Computed values

With r²SCAN, we obtain for Zr3NiPd3As4 (Pm, no. 6) a shortest Ni–As bond length of 2.41 angstrom, a shortest Pd–As bond length of 2.46 angstrom and a shortest Zr–As bond length of 2.64 angstrom.
Calculations on SrPd6As2 (P4/mmm, no. 123) with r²SCAN yield a ⟨V_Bader⟩(Sr) of 18.1 Å^3, a ⟨V_Bader⟩(Pd) of 17.2 Å^3 and a ⟨V_Bader⟩(As) of 19.6 Å^3.
Calculations on Y2FeNi (Amm2) with r²SCAN yield a second-order elastic constant C44 of 38.9 GPa, a second-order elastic constant C55 of 35.5 GPa and a second-order elastic constant C66 of 40.9 GPa.
With r²SCAN, we obtain for Hf2O(PO4)2 (Cmce) a principal EFG component Vzz at the Hf site of -29.3 ×10²¹ V/m², a quadrupole asymmetry parameter for hafnium of 0.08, a magnitude of CQ(Hf) of 2388 MHz, a highest NQR transition frequency for Hf of 511 MHz, a principal EFG component Vzz at the P site of 2.69 ×10²¹ V/m² and a quadrupole asymmetry parameter for phosphorus of 0.82.
With r²SCAN, we obtain for Mg4PtAg3 (P4/mmm, no. 123) an electronic DOS at the Fermi energy of 0.28 per eV per atom.
With r²SCAN, we obtain for ordered Sr0.8Ca0.2 (R-3m, no. 166) a bulk modulus K of 13 GPa.
Calculations on RbPd2Se3 (P-3m1, no. 164) with r²SCAN+rVV10 yield a shortest Pd–Se bond length of 2.46 angstrom and a shortest Rb–Pd bond length of 3.41 angstrom.
With r²SCAN + SOC, we obtain for Hf2ZrMn (Cmcm, no. 63) a magnetic anisotropy energy density of 1.11 MJ/m³ and a magnetocrystalline anisotropy energy of 0.57 meV per magnetic atom.
With r²SCAN, we obtain for Mg2RuGe (P63/mmc, no. 194) an electronic DOS at the Fermi energy of 0.53 per eV per atom.
Calculations on Li2FeWO6 (P1) with HSE yield a max abs(m) in Fe atomic spheres of 3.31 μ_B and a max abs(m) in O atomic spheres of 0.16 μ_B.
With r²SCAN, we obtain for BaPdSn2Ge (I4mm, no. 107) a shortest Pd–Ge bond length of 2.51 angstrom, a shortest Pd–Sn bond length of 2.71 angstrom and a shortest Ba–Ge bond length of 3.52 angstrom.
Calculations on Ba2SrCaPd (P4/mmm, no. 123) with r²SCAN yield an ε2 at 0.5 eV excluding the intraband (Drude) term of 35, an ε2 at 0.75 eV excluding the intraband (Drude) term of 33, an ε2 at 1 eV excluding the intraband (Drude) term of 28, an ε2 at 1.25 eV excluding the intraband (Drude) term of 17, an ε2 at 1.5 eV excluding the intraband (Drude) term of 15 and an ε2 at 2 eV excluding the intraband (Drude) term of 7.5.
Calculations on orthorhombic CsPbBr3 (Pnma) with r²SCAN+rVV10 yield a ⟨V_Bader⟩(Cs) of 37.7 Å^3, a ⟨V_Bader⟩(Pb) of 25.6 Å^3 and a ⟨V_Bader⟩(Br) of 40.3 Å^3.
Calculations on Sr2Pd2Ag3 (C2/m, no. 12) with r²SCAN yield an ε2 at 3 eV excluding the intraband (Drude) term of 7.3 and an ε2 at 5 eV excluding the intraband (Drude) term of 4.2.
With r²SCAN+U, we obtain for CoFeO(PO4) (Pnma, no. 62) an average electron effective mass of 29.00 m_0.
With r²SCAN, we obtain for MnCo2 (Cmcm, no. 63) a Mn 3d projected DOS at the Fermi level (states/eV per Mn atom) of 0.25 and a Co 3d projected DOS at the Fermi level (states/eV per Co atom) of 0.42.